Calculated properties

r2SCAN+rVV10 gives an Al self-adatom on Al(111) with 25 at.% Ta in the outermost layer (remark: the added element's arrangement is assumed) a nearest Al neighbor distance in the transition-state geometry of the most favorable hop of 2.70 Å, a zTS − z_top(clean) for the lowest-barrier hop of 2.04 Å and a magnitude of the adatom's Hirshfeld spin moment at the transition state of the lowest-barrier hop of 0.00 Bohr magnetons.